DFT results

| Formula | Symmetry | System | Method | Remark | Result |
|---|---|---|---|---|---|
| monoclinic Ga2O3 | - | arsenic substituting for oxygen (AsO), three-coordinate oxygen site (two Ga_tet neighbors), defect charge +1, electron–phonon scattering not included, 1 × 10²⁰ defects per cm³ | HSE06 (partly with r2SCAN force constants) + T-matrix and Boltzmann transport | the same calculation in r2SCAN missed its lab check on dopants that give free carriers; the defect's scattering is probably a little low | mean phonon-defect scattering rate at 1.5 THz (force-constant perturbation only) 4.0 ns⁻¹; mean phonon-defect scattering rate at 2 THz (force-constant perturbation only) 71 ns⁻¹; mean phonon-defect scattering rate at 3 THz (force-constant perturbation only) 98 ns⁻¹; mean phonon-defect scattering rate at 4 THz (force-constant perturbation only) 120 ns⁻¹; mean phonon-defect scattering rate at 6 THz (force-constant perturbation only) 110 ns⁻¹ |
| cubic diamond (C) | - | substitutional hydrogen (HC), uncharged, unpaired electrons: 1, H shifted off its ideal site, 1E20 defects per cm³ | r2SCAN + T-matrix and Boltzmann transport | this method missed its lab check; leaves out scattering by the defect's spin or reorientation | mean phonon-defect scattering rate at 4 THz (force-constant perturbation only) 0.57 ns⁻¹; mean phonon-defect scattering rate at 6 THz (force-constant perturbation only) 3.7 ns⁻¹; mean phonon-defect scattering rate at 8 THz (force-constant perturbation only) 39 ns⁻¹; mean phonon-defect scattering rate at 12 THz (force-constant perturbation only) 100 ns⁻¹; mean phonon-defect scattering rate at 16 THz (force-constant perturbation only) 160 ns⁻¹; mean phonon-defect scattering rate at 24 THz (force-constant perturbation only) 100 ns⁻¹ |
| β-Si3N4 | #176 | germanium substituting for silicon (GeSi), charge state -2, off-site Ge (interstitial–vacancy-like), free-carrier scattering neglected, defect concentration 1×10²⁰ cm⁻³ | r2SCAN + T-matrix and Boltzmann transport | this method missed its lab check on dopants that give free carriers; the defect's scattering is probably a little low; this method makes the pure crystal's conductivity far too high | mean phonon-defect scattering rate at 2 THz (force-constant perturbation only) 0.73 ns⁻¹; mean phonon-defect scattering rate at 3 THz (force-constant perturbation only) 10 ns⁻¹; mean phonon-defect scattering rate at 4 THz (force-constant perturbation only) 13 ns⁻¹; mean phonon-defect scattering rate at 6 THz (force-constant perturbation only) 180 ns⁻¹; mean phonon-defect scattering rate at 8 THz (force-constant perturbation only) 160 ns⁻¹; mean phonon-defect scattering rate at 12 THz (force-constant perturbation only) 150 ns⁻¹ |
| ZnO | - | arsenic substituting for oxygen (AsO), N_defect = 1e20 cm^-3, charge state -1, free-carrier scattering omitted | PBEsol (partly with r2SCAN force constants) + T-matrix and Boltzmann transport | the same calculation in r2SCAN missed its lab check on dopants that give free carriers; the defect's scattering is probably a little low; the longest shear waves are probably too slow | mean phonon-defect scattering rate at 0.5 THz (force-constant perturbation only) 0.073 ns⁻¹; mean phonon-defect scattering rate at 1 THz (force-constant perturbation only) 1.3 ns⁻¹ |